Calculated properties

compound & space group & method & result \\
\hline
Pd4Cu3In & I4/mmm & r2SCAN & average Bader volume per Pd atom 16.3 Å^3; average Bader volume per Cu atom 11.4 Å^3; average Bader volume per In atom 14.3 Å^3 \\
MgZn2-type EuMg$_2$ & - & r2SCAN & average Bader volume per Eu atom 27.7 Å^3; average Bader volume per Mg atom 29.9 Å^3 \\
Zr$_2$Ti$_4$C$_3$Sb$_3$ & C2/c & r2SCAN & average Bader volume per Zr atom 13.4 Å^3; average Bader volume per Ti atom 9.9 Å^3; average Bader volume per C atom 14.7 Å^3; average Bader volume per Sb atom 27.0 Å^3 \\
Ba$_2$Ni$_3$ & P-3m1 & r2SCAN+rVV10 & average Bader volume per Ba atom 41.6 Å^3; average Bader volume per Ni atom 16.4 Å^3 \\
Rb$_3$AuSn$_4$ & Pmmn & r2SCAN & average Bader volume per Rb atom 33.1 Å^3; average Bader volume per Au atom 34.3 Å^3; average Bader volume per Sn atom 45.8 Å^3 \\
Ca$_2$CoGa$_3$ & P6$_3$/mmc & r2SCAN & average Bader volume per Ca atom 13.9 Å^3; average Bader volume per Co atom 18.4 Å^3; average Bader volume per Ga atom 22.1 Å^3 \\
Sm2Mn2Fe15 & R-3m & r2SCAN & average Bader volume per Sm atom 17.6 Å^3; average Bader volume per Mn atom 12.8 Å^3; average Bader volume per Fe atom 13.9 Å^3 \\
RbCl & Pm-3m & r2SCAN+rVV10 & average Bader volume per Rb atom 26.0 Å^3; average Bader volume per Cl atom 32.7 Å^3 \\
SrNi$_5$P$_3$ & Cmcm & r2SCAN & average Bader volume per Sr atom 16.7 Å^3; average Bader volume per Ni atom 11.3 Å^3; average Bader volume per P atom 15.8 Å^3 \\
Na$_2$PbHgCl$_6$ & R3 & r2SCAN+rVV10 & average Bader volume per Na atom 9.1 Å^3; average Bader volume per Pb atom 24.4 Å^3; average Bader volume per Hg atom 20.3 Å^3; average Bader volume per Cl atom 32.8 Å^3 \\
Zr$_3$NiGa$_3$ & C2/m & r2SCAN & average Bader volume per Zr atom 15.8 Å^3; average Bader volume per Ni atom 16.3 Å^3; average Bader volume per Ga atom 20.2 Å^3 \\
Zr$_2$Ru & P4/mmm & r2SCAN & average Bader volume per Zr atom 17.5 Å^3; average Bader volume per Ru atom 22.5 Å^3 \\
La$_4$SbP$_2$ & Cmcm & r2SCAN+rVV10 & average Bader volume per La atom 26.5 Å^3; average Bader volume per Sb atom 46.2 Å^3; average Bader volume per P atom 32.7 Å^3 \\
C$_8$H$_4$Br$_3$N & P2$_1$/c & r2SCAN+rVV10 & average Bader volume per C atom 10.2 Å^3; average Bader volume per H atom 5.8 Å^3; average Bader volume per N atom 15.0 Å^3; average Bader volume per Br atom 34.2 Å^3 \\
CaSnO3 & Imma & r2SCAN & average Bader volume per Ca atom 12.0 Å^3; average Bader volume per Sn atom 9.6 Å^3; average Bader volume per O atom 13.7 Å^3 \\
La$_2$Ni$_3$RuAs$_4$ & P-4m2 & r2SCAN & average Bader volume per La atom 20.3 Å^3; average Bader volume per Ni atom 13.2 Å^3; average Bader volume per Ru atom 18.3 Å^3; average Bader volume per As atom 18.8 Å^3 \\
RbPuBrCl$_3$ & C2/m & r2SCAN+U & average Bader volume per Rb atom 29.8 Å^3; average Bader volume per Pu atom 20.7 Å^3; average Bader volume per Br atom 37.6 Å^3; average Bader volume per Cl atom 33.7 Å^3 \\
Y3Cu2Ge4 & C2/m & r2SCAN & average Bader volume per Y atom 16.0 Å^3; average Bader volume per Cu atom 17.3 Å^3; average Bader volume per Ge atom 23.6 Å^3 \\
TlNiAlF$_6$ & P312 & r2SCAN+U & average Bader volume per Tl atom 31.9 Å^3; average Bader volume per Ni atom 9.1 Å^3; average Bader volume per Al atom 3.0 Å^3; average Bader volume per F atom 14.8 Å^3 \\
Ca$_2$Sn$_2$As$_3$ & C2/m & r2SCAN+rVV10 & average Bader volume per Ca atom 15.0 Å^3; average Bader volume per Sn atom 26.9 Å^3; average Bader volume per As atom 35.4 Å^3 \\
KPbGaF$_6$ & P312 & r2SCAN & average Bader volume per K atom 21.2 Å^3; average Bader volume per Pb atom 23.5 Å^3; average Bader volume per Ga atom 6.5 Å^3; average Bader volume per F atom 17.0 Å^3 \\
CuInBi & F-43m & r2SCAN & average Bader volume per Cu atom 16.3 Å^3; average Bader volume per In atom 24.0 Å^3; average Bader volume per Bi atom 30.7 Å^3 \\
Sr$_6$AlSb$_2$ & P-62m & r2SCAN+rVV10 & average Bader volume per Sr atom 24.9 Å^3; average Bader volume per Al atom 65.8 Å^3; average Bader volume per Sb atom 60.6 Å^3 \\
BaGdCuTe$_3$ & Cmcm & r2SCAN+rVV10 & average Bader volume per Ba atom 28.1 Å^3; average Bader volume per Gd atom 18.3 Å^3; average Bader volume per Cu atom 16.4 Å^3; average Bader volume per Te atom 41.4 Å^3 \\
ZrNiPtZn & F-43m & r2SCAN & average Bader volume per Zr atom 12.4 Å^3; average Bader volume per Ni atom 14.4 Å^3; average Bader volume per Pt atom 22.0 Å^3; average Bader volume per Zn atom 12.5 Å^3 \\
Mn3TeO8 & Cmc21 & r2SCAN+U & average Bader volume per Mn atom 7.7 Å^3; average Bader volume per Te atom 8.7 Å^3; average Bader volume per O atom 13.3 Å^3 \\
SrTa$_2$Nb$_2$O$_6$ & P4/mmm & r2SCAN & average Bader volume per Sr atom 16.8 Å^3; average Bader volume per Ta atom 11.7 Å^3; average Bader volume per Nb atom 13.2 Å^3; average Bader volume per O atom 12.2 Å^3 \\
Na2AcInS4 & Imma & r2SCAN & average Bader volume per Na atom 9.8 Å^3; average Bader volume per In atom 16.3 Å^3; average Bader volume per Ac atom 24.0 Å^3; average Bader volume per S atom 33.6 Å^3 \\
RuNb$_3$(PO$_4$)$_6$ & R3 & r2SCAN & average Bader volume per Ru atom 11.9 Å^3; average Bader volume per Nb atom 8.8 Å^3; average Bader volume per P atom 2.8 Å^3; average Bader volume per O atom 16.2 Å^3 \\
BiNb$_3$Te$_3$ & P6$_3$/m & r2SCAN+rVV10 & average Bader volume per Bi atom 27.7 Å^3; average Bader volume per Nb atom 16.3 Å^3; average Bader volume per Te atom 33.8 Å^3 \\
SrPt2Ga2 & I4/mmm & r2SCAN & average Bader volume per Sr atom 18.0 Å^3; average Bader volume per Pt atom 26.5 Å^3; average Bader volume per Ga atom 14.7 Å^3 \\
Sr2In5Sn4 & C2/m & r2SCAN & average Bader volume per Sr atom 21.6 Å^3; average Bader volume per In atom 28.4 Å^3; average Bader volume per Sn atom 34.8 Å^3 \\